Calculated properties

An I atom (bonded to Hf of the surface; accepting 2 H bonds from O) of reacted SiI4 (split into I3Si (on Hf and O) and I (on Hf)) on hydroxylated monoclinic HfO2(-111), with 2.3 terminal OH and 2.3 bridging OH per nm² (coverage 0.76 per nm²) was studied in r²SCAN ΔSCF on r²SCAN+rVV10 geometries (remark: its lab check passed, but had no case like this; other products may be lower), where its binding energy Eb of the iodine 3d5/2 level with respect to the vacuum level of the surface without adsorbates (calibrated to one measured line) equals 623.61 eV.
An I atom (in I2Ti; bonded to Ti; one of 2 alike) of the adsorbed product of the step O-H* + O-TiI3* → (O)2TiI2* + HI (earlier: TiI4 binds at O-H and loses I as HI) on amorphous SiO2 with 4.1 OH per nm² (coverage 0.69 per nm²) was studied in PBEsol ΔSCF on r²SCAN+rVV10 geometries (remark: its lab check passed, but had no case like this; one small patch, and a learned potential made the glass; the surface is metastable, as it has a lower form; the product may have lower forms), where its binding energy Eb of the iodine 3d5/2 level with respect to the vacuum level of the surface without adsorbates (calibrated to one measured line) equals 625.59 eV.
An I atom (bonded to 2 Ni of the surface) of reacted TiI4 (split into I2Ti (on Ni and Si), I (on Si) and I (on Ni)) on pristine NiSi(010) in the Pnma setting with b as the smallest lattice parameter (adsorbed at a surface density of 0.89 × 10¹⁴ per cm²) was studied in r²SCAN ΔSCF on r²SCAN+rVV10 geometries (remark: its lab check passed, but had no case like this; the thin slab distorts; the surface is metastable, as it has a lower form; other products may be lower), where its BE(I 3d5/2) relative to the Fermi edge with single-line experimental calibration equals 618.88 eV.
Within r²SCAN ΔSCF on r²SCAN+rVV10 geometries, an I atom (in I3Ti; bonded to Ti) of reacted TiI4 (split into I3Ti (on O and Zr) and I (on Zr)) on pristine (1̄11) facet of m-ZrO₂ (adsorbed at a surface density of 0.75 × 10¹⁴ per cm²) (remark: its lab check passed, but had no case like this; other products may be lower) is found to have a binding energy Eb of the iodine 3d5/2 level with respect to the vacuum level of the surface without adsorbates (calibrated to one measured line) of 623.91 eV.
Within RPBE ΔSCF on r²SCAN+rVV10 geometries, an I atom (in I3Ti; bonded to Ti, and to 3 W of the surface; one of 2 alike) of reacted TiI4 (split into I3Ti (on W) and I (on W)) on pristine W(110) (adsorbed at a surface density of 0.88 × 10¹⁴ per cm²) (remark: its lab check passed, but had no case like this; other products may be lower) is found to have a BE(I 3d5/2) relative to the Fermi edge with single-line experimental calibration of 620.47 eV.